Computed values

SmNaCl4 (space group P-1, no. 2); r²SCAN+rVV10 shifted to the HSE06 gap; index of refraction at 589 nm along a principal axis tilted 23° from b: 1.78; refractive index for 589 nm light polarised at an angle of 39° to the a-axis: 1.80; n (λ = 589 nm, E at 25° to c): 1.82
CdHg2Th (space group Fm-3m, no. 225); r2SCAN; interband ε_2 at 3 eV: 14; interband ε_2 at 5 eV: 5.4
CuY4S3 (space group Cmmm, no. 65); r2SCAN; G-modulus: 43.7 GPa; E: 112 GPa; Poisson's ratio ν: 0.28; density: 4.93 g cm⁻³; bulk modulus −V(∂P/∂V): 84.8 GPa; universal anisotropic index: 1.1
RbK2CeI6 (space group R3); r²SCAN+U; calculated band gap E_g: 2.11 eV
Ni14MnMo (space group P4/mmm, no. 123); r2SCAN; calculated band gap E_g: 0.00 eV
MnEuOTe2 (space group C2/m, no. 12); r²SCAN+U; mean local plus induced spin moment per Eu atom: 6.81 μ_B
Ga3Au6La2 (space group R-3c, no. 167); r2SCAN; unscreened free-carrier plasma energy ħω_p: 2.59 eV; lowest of the three principal unscreened plasma energies: 2.42 eV; lowest plasmon energy: 11.99 eV; −Re(ε)/Im(ε) at a wavelength of 633 nm: 0.18; solar absorptance of an opaque sample: 39 %; daylight transmission at 10 nm thickness: 25 %
Sn3Ir2NiSc3 (space group P-62m, no. 189); r2SCAN; real part of the dielectric function at 633 nm: 6.6; optical dielectric constant (imaginary part, 633 nm): 19